Simulation summary

With HSE06, we obtain for the Li_Zn defect in zinc monoxide (#216) (remark: further charges may be stable) a (0/-) acceptor level above the valence band of 0.03 eV and a (0/-) acceptor level below the conduction band of 2.38 eV. Experiment gives ZnO (P63mc) a defect level above the valence band of 0.3 eV (for Li, shallow acceptor, approximate) and a defect level above the valence band of 0.65 eV (for Li, acceptor, -/0, Li on Zn site, uncertainty 0.10 eV, photoluminescence thermal quenching). Calculations on B6FeO18Sr6Y (#148) with r2SCAN+U yield a magnetic moment of 0.16 Bohr magnetons per atom. With r2SCAN with HSE06 band edges, we obtain for a Dy-for-Ag substitution in AgZn3InS5 (P1) (1a site (0.5, 0.52, 0.6), most favorable growth conditions for the defect) a defect formation energy at the valence band maximum (q = +2) of -0.81 eV and a defect formation energy at the valence band maximum (q = 0) of 3.12 eV. Calculations on the Vac_O defect in dehydroxylated pyrophyllite (Al2O11Si4) (#2) (site 1a at 0 0 0) with r2SCAN+rVV10 with HSE06 band edges yield a zero-phonon line (ZPL) for electron capture at q = +1 of 3.89 eV, a dFC (electron capture, initial charge state +1) of 1.62 eV, a mean energy of the phonons coupled to electron capture by a center of charge +1 of 60 meV, a HR factor S, lower limit (e⁻ capture, charge state +1) of 27.2, a classical ΔEb for nonradiative electron capture at charge +1 of 0.80 eV and a luminescence peak if a centre of charge +1 captures an electron radiatively of 2.27 eV. With r2SCAN with HSE06 band edges, we obtain for Hf vacancy in HfZrO4 (P-4m2) (in the growth that favours it most) a defect formation energy at the valence band maximum (q = +4) of -0.34 eV, a defect formation energy at the valence band maximum (q = +3) of 1.08 eV, a defect formation energy at the valence band maximum (q = +1) of 4.05 eV, a defect formation energy at the valence band maximum (q = 0) of 5.86 eV, a defect formation energy at the valence band maximum (q = -1) of 7.61 eV and a defect formation energy at the valence band maximum (q = -2) of 9.70 eV. Calculations on Al on Si's site next to interstitial C in diamond cubic Si (Fd-3m) with HSE06 (remark: Al_Si–C_i(+1) can rearrange into a lower defect; Al_Si–C_i can rearrange into a lower defect) yield a binding energy (positive if bound) for (Al_Si–C_i) (q = +1) from Al_Si (q = -1) + C_i (q = +1) + h⁺ of 1.36 eV. With r2SCAN, we obtain for the (1 0 0) surface of NbPd3Zn2 (#123) (top layer a half-occupied layer of Pd, then NbZn2) a specific surface energy of 1.98 J m-2. Calculations on the (1 1 0) surface of As2BaO8V (#14) (top layer Ba, then O) with r2SCAN+U yield a specific surface energy of 0.48 J m-2. With r2SCAN, we obtain for the (0 0 1) surface of SiY3 (#62) (top layer 2 Y, then Y) an isotropic part of the surface stress tensor (positive for tension) of 0.6 N/m. With r2SCAN, we obtain for Sc4GeS3 (I4/mmm) an average volume per atom of 18.5 Å3/atom. With r2SCAN+rVV10, we obtain for the (0 1 0) surface of FGeN (#36) (top layer F, then Ge) a cleavage energy of 28.7 meV Å⁻² and an isotropic part of the surface stress tensor (positive for tension) of 0.4 N/m. With r2SCAN, we obtain for the (0 0 1) surface of InRu2Y2 (#71) (top layer Y, then Ru2In) an isotropic part of the surface stress tensor (positive for tension) of 2.3 N/m. Calculations on interstitial H in PbUO4 (Pbcm) with DD-RSH-CAM yield a (+/0) donor level above the valence band of 1.72 eV and a (+/0) donor level below the conduction band of 2.39 eV. Calculations on the Vac_N defect in Hf3N2O3 (#8) (site 2a at 0.16 0 0.51, in the growth that favours it most) with r2SCAN with HSE06 band edges (remark: further charges may be stable) yield a defect formation energy at the valence band maximum (q = -3) of 15.91 eV. With r2SCAN+rVV10, we obtain for the (0 1 1) surface of copper germanium telluride (#44) (top layer a half-occupied layer of Cu, then Te) an avg. surface energy γs of 0.56 J m-2 and a mean direction-averaged surface stress (tensile positive) of 0.0 N/m. With HSE06, we obtain for Cl on O's site in monoclinic ZrO2 (P21/c) a (+/0) donor level above the valence band of 4.86 eV, a (+/0) donor level below the conduction band of 0.35 eV, a (0/-) acceptor level above the valence band of 5.10 eV and a (0/-) acceptor level below the conduction band of 0.11 eV. With r2SCAN with HSE06 band edges, we obtain for the Vac_Ni defect in Ni2O7Sc2 (#227) a luminescence band width at 300 K for capture of a hole by the defect with charge 0 of 0.31 eV. With r2SCAN+rVV10, we obtain for NiPd3Te8 (#12) a depth of the monolayer conduction band minimum below the vacuum level of 4.55 eV, a monolayer thickness between outermost atomic centers of 2.85 Å, a monolayer strain on release from the crystal of -2.2 %, an interlayer d-spacing of the bulk of 5.18 Å and a shortest interlayer contact of 3.34 Å. With r2SCAN+rVV10 with HSE06 band edges, we obtain for the Vac_O defect in GeO4Pd (#12) (site 4i at 0.11 0 0.38) (remark: further charges may be stable) a luminescence band width at 300 K for capture of a hole by the defect with charge 0 of 0.45 eV. Calculations on the Ga_Ti–Ti_Ga double antisite in Ga2O6Ti7 (#12) (charge: 0) with r2SCAN yield a formation energy of a close antisite pair of 3.84 eV. Calculations on dilute-limit Ba incorporation in hexagonal molybdenum monophosphide with r2SCAN (remark: it replaces Mo) yield a ΔH_sol at saturation of 7.22 eV and a relaxation volume ΔV_rel of 23.9 Å³ per solute atom. With r2SCAN, we obtain for an excess electron self-trapped as a small polaron in titanium orthosilicate (#216) a polaron self-trapping energy of 0.82 eV, an Ec − Et of 1.84 eV, a lattice distortion energy of 1.02 eV and a migration barrier of 0.35 eV. With r2SCAN, we obtain for a random mixed crystal of ScxMo1−xN (x = 0.875) (#225) a mean Sc–N NN distance of 2.23 Å and a mean Mo–N NN distance of 2.22 Å. Calculations on the O_P defect in CaIr2P2 (#154) with r2SCAN with HSE06 band edges yield a (0/-) acceptor level above the valence band of 0.01 eV and a (0/-) acceptor level below the conduction band of 0.72 eV.